Computed values

intermetallic Mg2NbPd3 in #123 (+2% biaxial strain in the (100) plane) was studied in optB86b-vdW, where its mean atomic volume equals 16.2 Å³/atom. Fe2CoSi (iron cobalt silicide) in #12 was studied in PBEsol (remark: doubtful: it relaxed to a cell whose proportions differ from the given one's by over 8%), where its DOS within ~0.4 eV of E_F equals 0.982 states/eV per atom, its spin polarization ratio near the Fermi energy equals -37.28 %, its maximum phonon frequency at Γ (simulation cell) equals 363.2 1/cm and its maximum spin magnetic moment on a single atom equals 2.105 μ_B.